First-principles data

Q: What does PBEsol+DMFT give for a neutral Ga interstitial in La3CoGa3Ge2 (space group P31m, #157) (27-atom simulation cell)?
A: The largest lasting moment of a d shell in the paramagnet is 0.387 μB and the largest instantaneous moment of a d shell is 1.489 μB.

Q: What does PBEsol+DMFT give for the (100) surface of YFe4Ge2 (space group P42/mnm) (10.7 Å film)?
A: The largest lasting moment of a d shell in the paramagnet is 1.942 μB and the largest instantaneous moment of a d shell is 2.420 μB.

Task: estimate the PBEsol+DMFT result for a neutral Sr interstitial in Sr2V2O7 (space group P-1, #2) (44-atom simulation cell).
Answer: largest lasting moment of a d shell in the paramagnet 0.966 μB and largest instantaneous moment of a d shell 1.600 μB

Task: estimate the PBEsol+DMFT result for Mn5Si3 (space group P63/mcm).
Answer: largest lasting moment of a d shell in the paramagnet 0.953 μB and largest instantaneous moment of a d shell 2.159 μB

Q: What does PBEsol+DMFT give for the (001) surface of MnRhP (space group Pnma) (14.0 Å film)?
A: The largest lasting moment of a d shell in the paramagnet is 3.580 μB and the largest instantaneous moment of a d shell is 3.720 μB.

Q: What does PBEsol+DMFT give for AlB2-type MnB2 (space group P6/mmm)?
A: The largest lasting moment of a d shell in the paramagnet is 1.810 μB and the largest instantaneous moment of a d shell is 2.495 μB.

Task: estimate the PBEsol+DMFT result for Fe5Co3B8 (space group Pmm2, #25).
Answer: largest lasting moment of a d shell in the paramagnet 0.746 μB and largest instantaneous moment of a d shell 1.821 μB

Task: estimate the PBEsol+DMFT result for ScMo2Al3In (space group Fmm2, #42).
Answer: largest lasting moment of a d shell in the paramagnet 0.142 μB, largest instantaneous moment of a d shell 1.754 μB and mass enhancement of the quasiparticles 1.105

Task: estimate the PBEsol+DMFT result for SrMnTeO6 (space group P312, #149).
Answer: largest lasting moment of a d shell in the paramagnet 2.965 μB and largest instantaneous moment of a d shell 3.165 μB

Task: estimate the PBEsol+DMFT result for the (110) surface of FeCoPd4 (space group P4/mmm) (7.6 Å film).
Answer: largest lasting moment of a d shell in the paramagnet 3.063 μB and largest instantaneous moment of a d shell 3.159 μB

Q: What does PBEsol+DMFT give for α-BiFeO3?
A: The largest lasting moment of a d shell in the paramagnet is 4.674 μB and the largest instantaneous moment of a d shell is 4.703 μB.

Task: estimate the PBEsol+DMFT result for Mn3VCr3Ru (space group Pmmm).
Answer: largest lasting moment of a d shell in the paramagnet 1.869 μB and largest instantaneous moment of a d shell 2.607 μB

Task: estimate the PBEsol+DMFT result for a Sc atom occupying a Fe lattice site in α-FeSi2 (site fraction 1/8).
Answer: largest lasting moment of a d shell in the paramagnet 0.432 μB and largest instantaneous moment of a d shell 1.654 μB

Q: What does PBEsol+DMFT give for the neutral Ru vacancy in CaRuFeSi2 (space group I-4m2, #119) (25-atom simulation cell)?
A: The largest lasting moment of a d shell in the paramagnet is 0.957 μB and the largest instantaneous moment of a d shell is 1.926 μB.

Task: estimate the PBEsol+DMFT result for a P atom occupying an As lattice site (next to 6 Fe and 3 Mn) in MnFeAs (space group P-62m, #189) (site fraction 1/9).
Answer: largest lasting moment of a d shell in the paramagnet 3.003 μB and largest instantaneous moment of a d shell 3.267 μB

Q: What does PBEsol+DMFT give for an I atom occupying a Te lattice site (next to 3 Mo) in MoVS3Te (space group P3m1, #156) (x_I = 16.7%)?
A: The largest lasting moment of a d shell in the paramagnet is 0.770 μB and the largest instantaneous moment of a d shell is 1.988 μB.

Q: What does PBEsol+DMFT give for MgZr2Ti (space group P4/mmm, #123)?
A: The largest lasting moment of a d shell in the paramagnet is 0.081 μB, the largest instantaneous moment of a d shell is 1.626 μB and the mass enhancement of the quasiparticles is 1.035.

Q: What does PBEsol+DMFT give for the (111) surface of MnSb2 (space group Pa-3) (3.7 Å film)?
A: The largest lasting moment of a d shell in the paramagnet is 3.386 μB and the largest instantaneous moment of a d shell is 3.536 μB.

Task: estimate the PBEsol+DMFT result for the neutral Y vacancy in YMnCo4 (space group F-43m, #216) (24-atom simulation cell).
Answer: largest lasting moment of a d shell in the paramagnet 3.912 μB and largest instantaneous moment of a d shell 4.004 μB

Q: What does PBEsol+DMFT give for Sr2Ag2NiO2Se2 (space group I4/mmm, #139)?
A: The largest lasting moment of a d shell in the paramagnet is 1.645 μB and the largest instantaneous moment of a d shell is 1.733 μB.

Task: estimate the PBEsol+DMFT result for neutral N on the C site in Ti2VCN2 (space group I4/mmm, #139) (30-atom simulation cell).
Answer: largest lasting moment of a d shell in the paramagnet 0.399 μB and largest instantaneous moment of a d shell 1.817 μB

Q: What does PBEsol+DMFT give for a Fe atom occupying a Co lattice site in CrMn2Co (space group Fm-3m, #225) (site fraction 1/8)?
A: The largest lasting moment of a d shell in the paramagnet is 2.815 μB and the largest instantaneous moment of a d shell is 3.216 μB.

Q: What does PBEsol+DMFT give for the (100) surface of Co2PtNi (space group I4/mmm) (5.4 Å film)?
A: The largest lasting moment of a d shell in the paramagnet is 1.765 μB and the largest instantaneous moment of a d shell is 1.948 μB.

Task: estimate the PBEsol+DMFT result for NbV4Pt5 (space group P4/mmm, #123).
Answer: largest lasting moment of a d shell in the paramagnet 0.373 μB and largest instantaneous moment of a d shell 1.954 μB